1. wurtzite BeO [P63mc], Er on Be's site: DD-RSH-CAM (remark: an unsure finite-size correction; the host's gap may be too wide; this method missed its lab check; 4f levels left out) transition level above valence band (-3/-5) 10.86 eV, transition level below conduction band (-3/-5) 0.80 eV
2. hexagonal zinc oxide (ZnO) [P6_3mc], B4 phase, fixed isotropic pressure 4 GPa, tensile axis [2-1-10], all other stresses relaxed, hydrostatic state as the reference for stress and strain: GGA-PBEsol (remark: not checked against measurements) ideal tensile strength (first peak of the true stress) 13.4 GPa, engineering tensile strain at the peak stress 16.4 %
3. vacuum-separated HfO2 (111) slab containing 6 cation layers and constructed from the monoclinic structure (space group P21/c), Hf-site La doping at mid-thickness, 2 La and 1 vacant O site per 49 Å² of film, uncapped: r2SCAN+rVV10 (remark: not checked against measurements) mean effective coordination number of La 6.15, mean bond length of La 2.390 Å, mean Bader charge of La 2.14 e, shortest distance from La to La 3.84 Å, shortest distance from La to O vacancy 1.60 Å, mean change in the bond vectors far from the dopants 0.07 Å
4. OH adlayer on Al-terminated tetragonal D0₂₃ ZrAl3(110), in-plane cell area 1.47 nm²: optB88-vdW//rev-vdW-DF2 (remark: not checked against measurements) mean formation energy per adsorbate (0.7 per nm², against H2O(g) and H2(g)) -1.75 eV, mean formation energy per adsorbate (2.0 per nm², against H2O(g) and H2(g)) -1.74 eV
5. amorphous 2:1:2 indium-gallium-zinc oxide, Zn atom (bonded to 4 O; 3.11 Å from the defect) at interstitial H (charge -1; as a hydroxyl; nearest metals Zn at 2.5 Å, In at 2.7 Å, In at 2.8 Å, In at 3.0 Å and Zn at 3.1 Å): HSE06 on r2SCAN geometries (remark: such values missed their lab check; a learned potential made the glass; metals trap two of the electrons, and in HSE06 such forms are almost never as stable as charge +1; includes a lasting rearrangement of the glass) quadrupole coupling C_Q of ⁶⁷Zn -27.0 MHz
6. gallium zinc oxide (amorphous, 5 Ga per 1 Zn), O atom (bonded to 3 Ga; 2.53 Å from the defect) at an O vacancy with one H 2.9 Å away (charge -1; as H on metal; the missing O was bonded to 3 Ga; the metals nearest to the vacant site are Ga at 1.5 Å, Ga at 1.6 Å, Ga at 2.1 Å, Ga at 3.1 Å and Ga at 3.5 Å): r²SCAN (remark: not checked against measurements; a learned potential made the glass; metals trap two of the electrons; without the cell's charged background, about 0.2 eV higher per unit of positive charge; with the core hole its sign may differ) initial-state O 1s binding-energy shift (relative to its element's mean in the defect-free film) 0.44 eV, initial-state O 1s binding-energy shift (relative to the same atom without the defect) 0.11 eV
7. diamond (carbon), Au on a lattice site (AuC), spin magnetic moments of 1 and 2 μB in charge states +2 and +1, respectively: DD-r2SCAN (remark: the spin is unsure; from an extrapolated curve; such barriers missed their lab check, and real ones can be far lower) classical capture barrier from the configuration-coordinate curves (hole capture at charge +1) 0.32 eV
8. cubic silver (Ag) [Fm-3m], Ag-site Sb impurity at the edge dislocation (b = 1/2⟨110⟩), 1/2⟨110⟩(111) slip system, dislocation line along ⟨112⟩, one defect every 9.9 Å along the dislocation: GGA-PBEsol (remark: the same calculation in r2SCAN missed its lab check) binding energy to the dislocation (positive if they attract) 0.21 eV
9. reaction Ir(MeCp)(cod)* → Ir(cod)* + (MeCp)* on Ir(211) precovered with 7.7 O per nm², 1.82 nm² cell, cod: 1,5-cyclooctadiene: harmonic transition-state theory on RPBE//rev-vdW-DF2 (remark: an adsorbed state may be short-lived; may be too fast, as any rise to the separated fragments isn't counted) log10 of the forward rate constant in s⁻¹ (200 °C) -12.9, log10 of the forward rate constant in s⁻¹ (300 °C) -8.8, log10 of the forward rate constant in s⁻¹ (400 °C) -5.9
10. underdense amorphous InGaZnO4 of density 5.24 g/cm³, O atom (bonded to 2 Ga and 1 Zn; 3.59 Å from the defect) at an O vacancy with one H 2.5 Å away (charge -1; as H on metal; the missing O was bonded to 1 In and 2 Zn; the metals nearest to the vacant site are Zn at 1.2 Å, In at 1.9 Å, Zn at 2.8 Å, Ga at 3.1 Å and Ga at 3.4 Å): HSE06 on r2SCAN geometries (remark: such values missed their lab check; a learned potential made the glass; metals trap two of the electrons, and in HSE06 such forms are almost never as stable as charge +1) quadrupole coupling C_Q of ¹⁷O 5.51 MHz
11. Ge(111) surface with each topmost Ge atom bonded to one H atom, etch step (*Ge)SiBr3 + H2O(g) → *GeH + SiBr3(OH)(g) (H2O breaking the last Si-Ge back bond), simulation cell of 1.25 nm²: transition-state theory on rev-vdW-DF2//r2SCAN+rVV10 (remark: r2SCAN+rVV10 missed its lab check on barriers) log10 of the rate of crossing the barrier in s⁻¹ (from the gas at 1 Torr, per free site, 25 °C) -21.1, log10 of the rate of crossing the barrier in s⁻¹ (from the gas at 1 Torr, per free site, 250 °C) -11.3, log10 of the rate of crossing the barrier in s⁻¹ (from the gas at 1 Torr, per free site, 600 °C) -5.9, log10 of the rate constant of crossing the barrier in s⁻¹ (from the adsorbed state, 25 °C) -15.6, log10 of the rate constant of crossing the barrier in s⁻¹ (from the adsorbed state, 250 °C) -4.8
12. baddeleyite (zirconia), Sc replacing Zr (ScZr), charge +1, spin 1, about C1 symmetry, nucleus: Zr with 7 O at 2.06 to 2.25 Å, 2.19 Å from the atom with the most spin: DD-PBE0 on HSE06 geometries (remark: a lower, rearranged state exists; the isotropic part lacks core polarization) axial ⁹¹Zr hyperfine coupling b (A∥ = a + 2b) 0.29 MHz
13. defect complex of an oxygen vacancy and an added fluorine atom near the a-HfO2/a-Al2O3 heterointerface, 0.1 Å into the a-Al2O3 from interface 1: HSE (remark: one site in one model) length of the F atom's shortest bond, to Al (charge state +1) 1.823 Å, intrinsic atomic orbital (IAO) charge of the F atom (charge state +1) -0.48 e
14. β-Si3N4(0001) with surface densities of 6.0 nm⁻² for OH and 6.0 nm⁻² for NH, band of the torsion of CH3 bonded to N (mixed with the skeletal bend at Hf bonded to three N and O; 3 modes per cell) at the reacting site after the step O-H* + Hf(NMe2)4 → O-Hf(NMe2)3* + HNMe2, in-plane cell area of 1.5 nm²: r2SCAN+rVV10 (remark: such values missed their lab check in r2SCAN+rVV10; the product may have lower forms; less sure, as it couples to atoms that were held) harmonic wavenumber of the band's lowest mode 315 cm-1, harmonic wavenumber of the band's highest mode 325 cm-1
15. pristine InP (110) facet, C atom (bonded to H, 2 C and Hf; one of 5 alike) of intact adsorbed HfCp(NMe2)3, θ = 0.68 nm⁻²: HSE06 ΔSCF on r2SCAN+rVV10 geometries (remark: not checked against measurements) core-level C 1s binding-energy shift (relative to C bonded to H, 2 C and Hf in gaseous HfCp(NMe2)3) 0.15 eV
16. a-SiO2 with F at an areal density of 4.1 × 10¹⁴ cm⁻², etch step (*O)2SiF2 + ClF3(g) → (*O)SiF3 + *OClF2 (ClF3 breaking the Si-O back bond; once the site has reacted with 1 HF), at the Si atom initially bonded to two F (1.56, 1.57 Å) and two O (1.60, 1.60 Å), 1.60 Å bond cleaved, 1.45 nm² surface cell: r2SCAN+rVV10 (remark: one edge is a state of the slab's back; one patch of a glass that a learned potential made; one site of one small amorphous model; the surface is metastable, as it has a lower form) highest occupied level of the slab (before the step, relative to vacuum) -8.84 eV, lowest unoccupied level of the slab (before the step, relative to vacuum) -2.33 eV
17. clean CaO(100) slab, reaction Ca* + 2 HCl(g) + 2 NH3(g) → Ca vacancy holding 2 H + CaCl2(NH3)2(g) at a top Ca atom (originally bonded to 5 O), surface area of 1.37 nm² per cell: HSE06-D3(BJ)//r2SCAN+rVV10 (remark: not checked against measurements) overall reaction energy per atom removed -1.74 eV
18. amorphous 5:1:6 indium-gallium-zinc oxide, In atom (bonded to 5 O; 3.82 Å from the defect) at an O vacancy with one H 2.5 Å away (charge -1; as H on metal; the missing O was bonded to 2 In and 2 Zn; the metals nearest to the vacant site are In at 1.6 Å, In at 1.9 Å, In at 2.5 Å, Zn at 2.5 Å and Zn at 2.8 Å): r²SCAN (remark: such values missed their lab check, which had only other elements; a learned potential made the glass; it may ionize in a larger cell; metals trap two of the electrons, and in HSE06 such forms are almost never as stable as charge +1; includes a lasting rearrangement of the glass) quadrupole coupling C_Q of ¹¹⁵In 234 MHz, field-gradient asymmetry η 0.80
19. a single Mg adatom on Al(110): transition-state theory on r2SCAN+rVV10 (remark: this method missed its lab check on barriers) rate per path of hopping in the easiest direction (25 °C) 7e+06 s⁻¹, rate per path of hopping in the easiest direction (100 °C) 1e+08 s⁻¹, rate per path of hopping in the easiest direction (250 °C) 2e+09 s⁻¹, rate per path of hopping in the easiest direction (400 °C) 1.1e+10 s⁻¹
20. Co segregant at the Al-terminated Ir(111)/α-Al2O3(0001) coincidence interface, most open Ir site, solute density 1/0.77 nm⁻², coincidence cell 3:1, twist 30°, ε(Al2O3) = -1.1%, -1.1%: r²SCAN (remark: not checked against measurements; an idealized interface, with no sites tried inside the Al2O3; the cell's two interfaces act on each other across the thin layer) segregation energy from a substitutional site in bulk Ir (negative if bound) -0.21 eV
21. amorphous In-Ga-Zn oxide (In:Ga:Zn = 1:4:1), Ga atom (neighbours O at 1.87, 1.88, 1.94 and 2.22 Å; H at 1.73 Å; nearest metal Zn at 2.99 Å; 1.73 Å from the defect) at an O vacancy holding two H (charge +2; as one H on metal and a hydroxyl; the missing O was bonded to 1 In, 1 Ga and 1 Zn; nearest metals Ga at 2.0 Å, In at 2.2 Å, Zn at 2.2 Å, Ga at 3.2 Å and Ga at 3.8 Å): HSE06 on r2SCAN geometries (remark: such values missed their lab check; a learned potential made the glass) quadrupole coupling C_Q of ⁷¹Ga -21.8 MHz, field-gradient asymmetry η 0.86
22. amorphous 3:2:1 indium-gallium-zinc oxide, O atom (neighbours Ga at 1.86 Å (which has 4 O), Ga at 1.93 Å (5 O), In at 2.28 Å (6 O), In at 2.37 Å (6 O)), non-defective cell, melt-quench realization 8: r²SCAN (remark: not checked against measurements; a learned potential made the glass) initial-state O 1s binding-energy shift (relative to its element's mean in the defect-free film) 0.39 eV
23. reaction AlH2(dmap)* → AlH2* + dmap* on Al/Cu-terminated θ-CuAl2(101), dmap: 1-dimethylamino-2-propoxide: rev-vdW-DF2 (remark: this method missed its lab check; a bond is so stretched that an adsorbate may be little more than its pieces; the barrier may be far too high, as the path may not begin at the reactant's lowest pose; DFT didn't follow the whole path) activation barrier from the adsorbed reactant 0.98 eV
24. HfO2(-111) (monoclinic, clean surface), one impact of a neutral 25 eV Ar atom, polar angle 30° from the surface normal, flight line 1.97 Å from O 1.0 Å down from the top and 0.48 Å from Hf 1.5 Å down from the top, slab temperature 0 K: r2SCAN molecular dynamics (remark: one trajectory, not a mean) kinetic energy of the atoms that stay (at the run's end, after 251 fs) 5.20 eV, gain in potential energy (at the run's end, after 251 fs) 5.02 eV, energy carried off by the damping that stands for the surrounding solid (at the run's end, after 251 fs) 1.81 eV
25. orthorhombic B4Nb3 [Immm]: r2SCAN + spin-orbit coupling (remark: not checked against measurements) ballistic conductance per area (across the (001) plane) 0.616 ×10¹⁵ S/m², ballistic conductance per area (across the (100) plane) 0.809 ×10¹⁵ S/m², ballistic conductance per area (across the (010) plane) 0.714 ×10¹⁵ S/m², ballistic conductance per area (across the (110) plane) 0.726 ×10¹⁵ S/m², ballistic conductance per area (across the (101) plane) 0.801 ×10¹⁵ S/m², ballistic conductance per area (across the (011) plane) 0.709 ×10¹⁵ S/m²
26. rutile titanium dioxide, Os replacing Ti (OsTi), charge +1, spin 3/2, about D2h symmetry, nucleus: Ti with 6 O at 1.91 to 2.01 Å, 3.6 Å from the atom with the most spin, mean of 4 alike: PBEsol on HSE06 geometries (remark: hardly checked against measurements for such a metal) isotropic ⁴⁷Ti hyperfine coupling a -0.12 MHz, axial ⁴⁷Ti hyperfine coupling b (A∥ = a + 2b) -0.23 MHz
27. HfO2:Al,Y (P21/c monoclinic), Al on 3.12% and Y on 3.12% of cation sites, compensating vacancies on 1.56% of O sites, relaxed lattice parameters and positions (zero stress), one Hf30AlYO63 SQS, no configurational averaging: LDA (remark: not checked against measurements) calculated band gap (counting any defect levels) 3.9 eV
28. 4H-SiC:Mg (P63mc, [Mg] = 1.3×10²¹ cm⁻³, 2.78% of C sites), periodic array of neutral dopants, site beside 4 Si (quasi-cubic), at the undoped r2SCAN lattice, site symmetry 1, no spin-orbit coupling: r²SCAN (remark: not checked against measurements; another form is close in energy, and other methods may prefer it) shift on doping of the lowest level into which the conduction band edge splits -0.927 eV, spectral weight of the lowest level into which the conduction band edge splits 15 %, shift on doping of the second-lowest level into which the conduction band edge splits -0.087 eV, spectral weight of the second-lowest level into which the conduction band edge splits 12 %, shift on doping of the third-lowest level into which the conduction band edge splits 0.027 eV, spectral weight of the third-lowest level into which the conduction band edge splits 44 %
29. C-substituted InSb (F-43m, 1.56% C occupancy on the In site, 2.3×10²⁰ cm⁻³), non-SOC calculation, ordered array of charge-neutral dopants, undoped r2SCAN+rVV10 cell parameters: r²SCAN (remark: not checked against measurements) calculated band gap of the undoped host 0.112 eV
30. bare CoSi2(111), ending in a Si-Co-Si trilayer, surface Si atom (bonded to Co, and to 2 Cl and P of the adsorbate; 1.1 Å above the adsorbate-free surface's top heavy atom) beside reacted PCl3 (split into P (on Co and Si), 2 × Cl (on Si) and Cl (on Co and Si)), coverage 0.91 per nm²: r2SCAN on r2SCAN+rVV10 geometries (remark: other products may be lower) Bader charge of Si (ground state) 1.74 e, Bader charge of Si (with the core hole, counting its charge) 0.88 e
31. the reaction Rh(EtCp)(cod)* → Rh(cyclo[C(CHCH3)CHCHCHCH])(cod)* + H* on Rh(100), cod: 1,5-cyclooctadiene: r2SCAN+rVV10//rev-vdW-DF2 (remark: the same calculation in rev-vdW-DF2 missed its lab check) energy of the transition state relative to the gas-phase reactant -2.24 eV
32. ceria (CeO2) [Fm-3m, no. 225], bismuth replacing cerium: DD-RSH-CAM (remark: this method missed its lab check) highest stable charge 1 e, lowest stable charge -1 e